[PBEsol ΔSCF on r2SCAN+rVV10 geometries] bare Cu(111), S atom (bonded to C and S, and to Cu of the surface; one of 2 alike) of intact adsorbed Me2S2, coverage 1.14 per nm² (remark: its lab check passed, but had no case like this; at best metastable, as a reacted form is lower): E_B(S 2p3/2) (E_F = 0, calibrated to one experimental line) = 163.51 eV
[rev-vdW-DF2//r2SCAN+rVV10] hydroxylated MgO(111), with 13.1 bridging OH per nm², reaction O-H* + O-Mg(OH)* → (O)2Mg* + H2O (condensation; following O-H* + MgCp2 → O-Mg(C5H5)* + CpH and then O-Mg(C5H5)* + H2O → O-Mg(OH)* + CpH; the grafted Mg is bonded to one O and two OH of the surface), 0.91 nm² cell (remark: not checked against measurements; other bonds change too; the saddle may be that of another motion): overall barrier E_b (biggest climb from any state to a downstream state, up to and including desorption) = 2.20 eV